{"compound": "benzotriazole adsorbed on fluorinated α-Al2O3(0001), with 15.3 bridging F per nm²", "system": "undissociated, 0.73 molecules/nm²", "method": "r²SCAN+rVV10", "shortest non-bonded adsorbate N to surface F distance [Å]": 2.89}